Task: estimate the r2SCAN result for RbSrB3O6 (space group C2221).
Answer: magnetic moment 0.00 μB/atom

Task: estimate the r2SCAN+U result for Ca8Ni15O21(BO5)(O2)7 (space group P1).
Answer: calculated density 3.77 g/cm^3 and E_compound − E_competing phases 157 meV atom⁻¹